Computed values

- PdNiGeSi in P2$_1$/m: r²SCAN density of states within about 0.2 eV of the Fermi energy 0.351 states/eV per atom
- InBi in P4/nmm, (001) surface plane, 5.0 Å film: DFT-LDA computed band gap 0.0 eV
- Sc$_2$AgTiN$_4$ in P$\bar{6}$m2, C$_{N}$ center (5-fold site), 25% C: WC density of states within about 0.4 eV of the Fermi energy 0.366 states/eV per atom
- Cu$_2$InAlO$_4$ in Pnnm, V$_{Cu}^{0}$ center, 32-atom cell, from the pure elements: GGA-PBE E$_f$ 1.1 eV
- LiAuS in Fddd, Cd$_{Li}$ center, 1 in 8: r²SCAN+D4 energy of substitution 2.8 eV
- layered hexagonal AlN, (10$\bar{1}$0) surface plane, 8.6 Å film: GGA-PBEsol surface formation energy 2.0 J/m^2
- GeSiO4 in P21/c, neutral O vacancy (next to 1 Ge and 2 Si), 36-atom cell, from the pure elements: GGA-PBE E$_f$ 4.8 eV
- CoPtSi$_2$ in Pmc2$_1$: GGA-PBEsol atomic volume 13 Å3/atom
- Hg$_2$SeTe in Pmc2$_1$, (110) surface plane, 7.7 Å film: PET-OMat-S (machine-learned potential) surface formation energy 0.1 J/m^2
- CdHgZn$_3$S$_5$ in R3m: Stillinger-Weber (force field) lowest optical-branch frequency at the BZ center (negative for an imaginary mode) 43.98 cm⁻¹
- L12 Cu3Ag in Pm-3m: EAM (force field) elastic Debye temperature θ$_D$ 323.6 K
- Cs2RbI3 in I4/mmm, (110) surface, 3.8 Å film: PBE+D3 ionisation energy 5.0 eV
- CoAgAl$_2$ in P4/mmm, Ni$_{Co}$ center, under -3% of biaxial strain in the (001) plane (on the ordered crystal's own axes), 25% Ni: DFT-LDA (remark: doubtful) net spin magnetic moment per cell 0.050 μ_B
- 2H-NbS2 in P63/mmc, neutral N interstitial, 24-atom cell, Nb-rich: PET-MAD-S 1.6 (machine-learned potential) (remark: doubtful: it includes the strain energy of another functional's geometry) E$_f$ 1.6 eV
- Cd$_2$ZnSeTe$_2$ in P3m1, (11$\bar{2}$0) surface plane, 8.8 Å film: WC ionisation energy 5.4 eV
- SnGe$_4$SiN$_8$ in C2/m, V$_{N}^{0}$ center (next to 3 Ge and 1 Si), 28-atom cell, from the pure elements: revPBE (remark: doubtful: it includes the strain energy of another functional's geometry) E$_f$ 2.1 eV